## amorphous SiO2 surface bearing 4.1 OH groups per nm², inhibitor layer of p-toluidine (bound by toluidine + OH* → C7H8N* + H2O), A = 1.45 nm² per cell
r2SCAN+rVV10 results
remark: this method missed its lab check on layers' densities and losses; one patch of a glass that a learned potential made; the full layer is unfavourable at 200 °C and 100 Pa; the slab has a lower form; this layer may not form
θ_sat, until sites run out or further molecules gain over 0.5 eV less than the first: 3.4 molecules per nm²

## clean (110) facet of Mo, inhibitor layer of benzoic acid (bound by PhCOOH → C7H5O2* + ½ H2), A = 1.54 nm² per cell
optB88-vdW//r2SCAN+rVV10 results
remark: r2SCAN+rVV10 missed its lab check on layers' densities and losses
θ_sat, until sites run out or further molecules gain over 2.0 eV less than the first: 2.0 molecules per nm²